GGA-PBEsol predicts that double perovskite Ba2YSbO6 (applied [110]–[001] shear of +2.25%) (remark: doubtful) has a harmonic mean of the directional hole effective masses of 1.258 m0. HSE predicts that La2CoNiC [P4/mmm] has a density of states within about 0.2 eV of the Fermi energy of 0.417 states/eV per atom, a Voigt–Reuss–Hill shear modulus of 34.59 GPa, a Young's modulus E in the Hill approximation of 92.96 GPa, a C11 of 183.1 GPa, a C12 of 59.89 GPa and a C13 of 23.71 GPa. HSEsol predicts that rhombohedral NaLuSe2 [R-3m] has a theoretical E_gap of 2.6 eV. GGA-PBEsol gives NbFeAs [P-62m] (remark: not the ground state) a magnetic moment of 0.2 μ_B/atom. r²SCAN predicts that rhombohedral Ag2ScAlO4 [R-3m] has a mean atomic volume of 12 A^3/atom. SevenNet-0 (machine-learned potential) predicts that trigonal Cd4STe3 [P3m1] has a compression modulus of 34 GPa. SevenNet-0 (machine-learned potential) gives HfZrIr2Co2In2 [P-4m2] a compression modulus of 174 GPa. GGA-PBEsol gives BeCN2 [I-42d] a theoretical minimum direct band gap of 4.327 eV. HISS predicts that monoclinic C13H10N4O5 [C2] (external pressure of 2 GPa) has a theoretical E_gap of 3.1 eV. GGA-PBEsol predicts that rhombohedral NiGaF6 [R-3] (spins antiparallel between neighbouring (10-11) planes) has a maximum site-projected spin moment of 0.808 μ_B and a total energy relative to the FM-initialised calculation of -34.56 meV per Ni atom. GGA-PBEsol predicts that MgAg2SnS4 [P-42m] has a harmonic mean of the directional hole effective masses of 0.283 m0. r²SCAN predicts that NiPdZn10 [Imm2] has an a-axis lattice constant of 8.143 Å, a b of 8.517 Å, a lattice parameter c of 4.667 Å, a calculated density of 8.401 g/cm^3 and a mean nearest-neighbour (NN) spacing of 2.599 Å.